First-principles data

Task: estimate the harmonic transition-state theory on rev-vdW-DF2 result for SiClF2* dissociation into SiClF* and F* on the Si-terminated C49-TiSi2(021) surface (a < c < b) (remark: this method missed its lab check on barriers).
Answer: decadic logarithm of the forward rate coefficient in s⁻¹ at 200 °C 5.9, decadic logarithm of the forward rate coefficient in s⁻¹ at 300 °C 7.1, decadic logarithm of the forward rate coefficient in s⁻¹ at 400 °C 7.9 and common logarithm of the rate constant of the back reaction in s⁻¹ per site, at 300 °C and unit coverages 7.3